Computed values

aluminium nitride (AlN), Al-site Li paired with N-site S, charge +1, spin 1, about Cs symmetry, nucleus: S with 3 Al at 2.22 to 2.25 Å and 1 Li at 2.27 Å, part of the defect, 3.03 Å from the atom with the most spin
functional: PBEsol on HSE06 geometries
remark: the sign means little, as η is near 1
e²Qq/h of ³³S: -5.30 MHz

germanium (Ge), S–vacancy pair, at the measured lattice, charge +1, spin 1/2, about Cs symmetry, nucleus: S with 3 Ge at 2.41 Å, part of the defect, 3.95 Å from the atom with the most spin
functional: r2SCAN on HSE06 geometries
remark: probably depends on the cell's size; sensitive to the k-mesh
e²Qq/h of ³³S: 21.5 MHz
site spin magnetisation (Voronoi-cell integration): 0.005 electrons

monoclinic hafnium(IV) oxide (P21/c, no. 14), O-site S paired with an interstitial Cu atom, charge +2, spin 1/2, on the O site with 3 Hf at a mean 2.08 Å, about C1 symmetry, nucleus: S with 1 Cu at 2.25 Å and 3 Hf at 2.40 to 2.49 Å, part of the defect, 2.25 Å from the atom with the most spin
functional: DD-PBE0 on HSE06 geometries
e²Qq/h of ³³S: -17.6 MHz
site spin magnetisation (Voronoi-cell integration): 0.139 electrons

alpha-quartz silicon(IV) oxide (P3221, no. 154), Si-site Al paired with O-site S, charge +2, spin 1/2, about C1 symmetry, nucleus: S with 1 O at 1.58 Å and 1 Si at 2.35 Å, part of the defect and with the most spin
functional: hybrid DFT (HSE06)
remark: the sign means little, as η is near 1
e²Qq/h of ³³S: -36.7 MHz
electric field gradient asymmetry parameter: 0.99

gallium monophosphide (GaP), P-site S paired with P-site S, charge +1, spin 1/2, about C2v symmetry, nucleus: S with 4 Ga at 2.38 to 2.53 Å, part of the defect, 2.53 Å from the atom with the most spin, mean of 2 alike
functional: PBEsol on HSE06 geometries
remark: this charge is never the stable one
e²Qq/h of ³³S: 4.56 MHz
site spin magnetisation (Voronoi-cell integration): 0.087 electrons